Calculated properties

glassy Ge₄₂Sb₂₄Se₂₃Te₁₁ by r²SCAN+rVV10 (remark: a learned potential made the glass; this method failed its lab check; its conductivities tend to be low) => Allen-Feldman thermal conductivity at 100 K 0.158 W m⁻¹ K⁻¹, Allen-Feldman thermal conductivity at 150 K 0.167 W m⁻¹ K⁻¹, Allen-Feldman thermal conductivity at 200 K 0.171 W m⁻¹ K⁻¹, Allen-Feldman thermal conductivity at 250 K 0.173 W m⁻¹ K⁻¹, Allen-Feldman thermal conductivity at 400 K 0.175 W m⁻¹ K⁻¹, Allen-Feldman thermal conductivity at 500 K 0.175 W m⁻¹ K⁻¹
glassy Se₉₁Ge₉ by r²SCAN+rVV10 (remark: a learned potential made the glass; this method failed its lab check; its conductivities tend to be low) => Allen-Feldman thermal conductivity at 100 K 0.118 W m⁻¹ K⁻¹, Allen-Feldman thermal conductivity at 150 K 0.124 W m⁻¹ K⁻¹, Allen-Feldman thermal conductivity at 200 K 0.126 W m⁻¹ K⁻¹, Allen-Feldman thermal conductivity at 250 K 0.127 W m⁻¹ K⁻¹, Allen-Feldman thermal conductivity at 400 K 0.128 W m⁻¹ K⁻¹, Allen-Feldman thermal conductivity at 500 K 0.129 W m⁻¹ K⁻¹
glassy SiO₂-BaO-B₂O₃ (molar ratio 78.3:15.9:5.8) by r²SCAN+rVV10 (remark: a learned potential made the glass; this method failed its lab check; its conductivities tend to be low) => Allen-Feldman thermal conductivity at 600 K 0.885 W m⁻¹ K⁻¹
glassy SiO₂-P₂O₅-Al₂O₃ (molar ratio 71:14.8:14.2) by r²SCAN+rVV10 (remark: a learned potential made the glass; this method failed its lab check; its conductivities tend to be low) => Allen-Feldman thermal conductivity at 100 K 0.399 W m⁻¹ K⁻¹, Allen-Feldman thermal conductivity at 150 K 0.551 W m⁻¹ K⁻¹, Allen-Feldman thermal conductivity at 200 K 0.659 W m⁻¹ K⁻¹, Allen-Feldman thermal conductivity at 250 K 0.738 W m⁻¹ K⁻¹, Allen-Feldman thermal conductivity at 400 K 0.882 W m⁻¹ K⁻¹, Allen-Feldman thermal conductivity at 500 K 0.936 W m⁻¹ K⁻¹
amorphous Hf51Al49 oxynitride with 12% N by r²SCAN+rVV10 (remark: a learned potential made the glass; this method failed its lab check; its conductivities tend to be low) => Allen-Feldman thermal conductivity at 100 K 0.372 W m⁻¹ K⁻¹, Allen-Feldman thermal conductivity at 150 K 0.553 W m⁻¹ K⁻¹, Allen-Feldman thermal conductivity at 200 K 0.701 W m⁻¹ K⁻¹, Allen-Feldman thermal conductivity at 250 K 0.814 W m⁻¹ K⁻¹, Allen-Feldman thermal conductivity at 400 K 1.01 W m⁻¹ K⁻¹, Allen-Feldman thermal conductivity at 500 K 1.07 W m⁻¹ K⁻¹
glassy Se₆₂Si₂₈Ga₁₀ by r²SCAN+rVV10 (remark: a learned potential made the glass; this method failed its lab check; its conductivities tend to be low) => Allen-Feldman thermal conductivity at 100 K 0.145 W m⁻¹ K⁻¹, Allen-Feldman thermal conductivity at 150 K 0.159 W m⁻¹ K⁻¹, Allen-Feldman thermal conductivity at 200 K 0.167 W m⁻¹ K⁻¹, Allen-Feldman thermal conductivity at 250 K 0.172 W m⁻¹ K⁻¹, Allen-Feldman thermal conductivity at 400 K 0.178 W m⁻¹ K⁻¹, Allen-Feldman thermal conductivity at 500 K 0.179 W m⁻¹ K⁻¹
glassy TiO₂-BaO (molar ratio 59:41) by r²SCAN+rVV10 (remark: a learned potential made the glass; this method failed its lab check; its conductivities tend to be low) => Allen-Feldman thermal conductivity at 100 K 0.334 W m⁻¹ K⁻¹, Allen-Feldman thermal conductivity at 150 K 0.436 W m⁻¹ K⁻¹, Allen-Feldman thermal conductivity at 200 K 0.510 W m⁻¹ K⁻¹, Allen-Feldman thermal conductivity at 250 K 0.563 W m⁻¹ K⁻¹, Allen-Feldman thermal conductivity at 400 K 0.654 W m⁻¹ K⁻¹, Allen-Feldman thermal conductivity at 500 K 0.683 W m⁻¹ K⁻¹
glassy Ta₂O₅-Sc₂O₃ (molar ratio 65:35) by r²SCAN+rVV10 (remark: a learned potential made the glass; this method failed its lab check; its conductivities tend to be low) => Allen-Feldman thermal conductivity at 100 K 0.394 W m⁻¹ K⁻¹, Allen-Feldman thermal conductivity at 150 K 0.550 W m⁻¹ K⁻¹, Allen-Feldman thermal conductivity at 200 K 0.664 W m⁻¹ K⁻¹, Allen-Feldman thermal conductivity at 250 K 0.747 W m⁻¹ K⁻¹, Allen-Feldman thermal conductivity at 400 K 0.884 W m⁻¹ K⁻¹, Allen-Feldman thermal conductivity at 500 K 0.928 W m⁻¹ K⁻¹
glassy PbO-BaO-Bi₂O₃ (molar ratio 54.1:37.8:8.1) by r²SCAN+rVV10 (remark: a learned potential made the glass; this method failed its lab check; its conductivities tend to be low) => Allen-Feldman thermal conductivity at 600 K 0.356 W m⁻¹ K⁻¹
amorphous Hf48Nb22La20Ba10 oxide by r²SCAN+rVV10 (remark: a learned potential made the glass; this method failed its lab check; its conductivities tend to be low) => Allen-Feldman thermal conductivity at 100 K 0.372 W m⁻¹ K⁻¹, Allen-Feldman thermal conductivity at 150 K 0.495 W m⁻¹ K⁻¹, Allen-Feldman thermal conductivity at 200 K 0.585 W m⁻¹ K⁻¹, Allen-Feldman thermal conductivity at 250 K 0.650 W m⁻¹ K⁻¹, Allen-Feldman thermal conductivity at 400 K 0.756 W m⁻¹ K⁻¹, Allen-Feldman thermal conductivity at 500 K 0.789 W m⁻¹ K⁻¹
glassy SiO₂-Na₂O-BaO (molar ratio 73:12.4:14.6) by r²SCAN+rVV10 (remark: a learned potential made the glass; this method failed its lab check; its conductivities tend to be low) => Allen-Feldman thermal conductivity at 600 K 0.763 W m⁻¹ K⁻¹
glassy Te₆₀Ge₂₅As₁₅ by r²SCAN+rVV10 (remark: a learned potential made the glass; this method failed its lab check; its conductivities tend to be low) => Allen-Feldman thermal conductivity at 600 K 0.132 W m⁻¹ K⁻¹
glassy TiO₂-Nb₂O₅-Ta₂O₅ (molar ratio 85.1:11.5:3.4) by r²SCAN+rVV10 (remark: a learned potential made the glass; this method failed its lab check; its conductivities tend to be low) => Allen-Feldman thermal conductivity at 600 K 1.30 W m⁻¹ K⁻¹
glassy ZrO₂-HfO₂-Ta₂O₅-TiO₂ (molar ratio 35:31.6:13:20.3) by r²SCAN+rVV10 (remark: a learned potential made the glass; this method failed its lab check; its conductivities tend to be low) => Allen-Feldman thermal conductivity at 100 K 0.410 W m⁻¹ K⁻¹, Allen-Feldman thermal conductivity at 150 K 0.578 W m⁻¹ K⁻¹, Allen-Feldman thermal conductivity at 200 K 0.705 W m⁻¹ K⁻¹, Allen-Feldman thermal conductivity at 250 K 0.798 W m⁻¹ K⁻¹, Allen-Feldman thermal conductivity at 400 K 0.952 W m⁻¹ K⁻¹, Allen-Feldman thermal conductivity at 500 K 1.00 W m⁻¹ K⁻¹
glassy HfO₂-BaO-ZrO₂ (molar ratio 53:35:12) by r²SCAN+rVV10 (remark: a learned potential made the glass; this method failed its lab check; its conductivities tend to be low) => Allen-Feldman thermal conductivity at 100 K 0.330 W m⁻¹ K⁻¹, Allen-Feldman thermal conductivity at 150 K 0.429 W m⁻¹ K⁻¹, Allen-Feldman thermal conductivity at 200 K 0.502 W m⁻¹ K⁻¹, Allen-Feldman thermal conductivity at 250 K 0.554 W m⁻¹ K⁻¹, Allen-Feldman thermal conductivity at 400 K 0.635 W m⁻¹ K⁻¹, Allen-Feldman thermal conductivity at 500 K 0.659 W m⁻¹ K⁻¹
glassy ZnO-GeO₂-In₂O₃ (molar ratio 72.7:20.3:7) by r²SCAN+rVV10 (remark: a learned potential made the glass; this method failed its lab check; its conductivities tend to be low) => Allen-Feldman thermal conductivity at 600 K 0.777 W m⁻¹ K⁻¹